{"compound": "Rb2OsBr4F2", "space_group": "C2/m", "method": "r²SCAN+rVV10", "magnitude of the Os spin magnetic moment with spin-orbit coupling [μB]": 0.91}
{"compound": "Na2Cu2PoO6", "space_group": "C2/m", "method": "DFT (r2SCAN)", "magnitude of the Cu spin magnetic moment with spin-orbit coupling [μB]": 0.64}
{"compound": "K3Pa2NpN6", "space_group": "C2/m", "method": "DFT (r2SCAN)", "magnitude of the Np spin magnetic moment with spin-orbit coupling [μB]": 1.75}
{"compound": "VWCr3", "space_group": "Cmcm", "method": "DFT (r2SCAN)", "magnitude of the V spin magnetic moment with spin-orbit coupling [μB]": 1.21, "magnitude of the W spin magnetic moment with spin-orbit coupling [μB]": 0.46}
{"compound": "KNpVCl6", "space_group": "P-31c", "method": "r²SCAN+U+rVV10", "magnitude of the Np spin magnetic moment with spin-orbit coupling [μB]": 3.55, "magnitude of the V spin magnetic moment with spin-orbit coupling [μB]": 2.49}
{"compound": "MnAm(SeO3)2Cl", "space_group": "P-1", "method": "r²SCAN+U", "magnitude of the Mn spin magnetic moment with spin-orbit coupling [μB]": 4.24, "magnitude of the Am spin magnetic moment with spin-orbit coupling [μB]": 5.30, "total m_s (with SOC) [μB per formula unit]": 10.83}
{"compound": "K3Zn2PtO6", "space_group": "C2/m", "method": "DFT (r2SCAN)", "magnitude of the Pt spin magnetic moment with spin-orbit coupling [μB]": 0.20, "total m_s (with SOC) [μB per formula unit]": 0.74}
{"compound": "Bi5Ru2O12", "space_group": "C2/m", "method": "DFT (r2SCAN)", "magnitude of the Ru spin magnetic moment with spin-orbit coupling [μB]": 1.22}
{"compound": "KOs2O8", "space_group": "P-1", "method": "r²SCAN+rVV10", "magnitude of the Os spin magnetic moment with spin-orbit coupling [μB]": 0.15, "total m_s (with SOC) [μB per formula unit]": 0.97}
{"compound": "TlWOCl4", "space_group": "C2/m", "method": "r²SCAN+U+rVV10", "magnitude of the W spin magnetic moment with spin-orbit coupling [μB]": 0.41}
{"compound": "Cs3HgMn2Br9", "space_group": "R3m", "method": "r²SCAN+U+rVV10", "magnitude of the Mn spin magnetic moment with spin-orbit coupling [μB]": 4.53}
{"compound": "Rb2LiNpS4", "space_group": "P2/m", "method": "r²SCAN+rVV10", "magnitude of the Np spin magnetic moment with spin-orbit coupling [μB]": 2.17, "magnitude of the S spin magnetic moment with spin-orbit coupling [μB]": 0.10}